First-principles data

DFT-r2SCAN run on NaZnZr2F11 [C2/m], neutral v_Na, at the Na-rich extreme finished: defect formation enthalpy ΔH_f = 7.42 eV
r2SCAN+rVV10 with HSE06 band edges run on GaSe2 [P1], v_Se, Wyckoff position 1a (0.5, 0.89, 0.24) (remark: From another starting structure this defect rearranged the whole cell, so a lower form exists, its energies are upper limits, and its levels may be wrong) finished: zero-phonon line (ZPL) for hole capture at q = -1 = 1.02 eV, reorganisation energy λ for hole capture by a centre of charge -1 = 0.52 eV, average phonon energy for hole capture in charge state -1 = 15 meV, lower bound on the electron–phonon coupling strength (Huang–Rhys S) for hole capture at defect charge -1 = 35.0, classical activation barrier to radiationless hole capture at a centre of charge -1 = 0.12 eV, free-to-bound emission peak (radiative hole capture, initial q = -1) = 0.49 eV
DFT-r2SCAN run on DyCuPb(0001) [P63mc], Cu-terminated, with Pb beneath and, on the other side, Dy-terminated, with Pb beneath finished: average surface energy = 1.47 J/m², mean tensile surface stress τ (in-plane average) = 0.5 N/m
r2SCAN with HSE06 band edges run on scheelite-type SrMoO4 [I41/a], La_Sr (remark: further charges may be stable) finished: unpaired electron count at charge +1 = 0.00, unpaired electron count at charge 0 = 1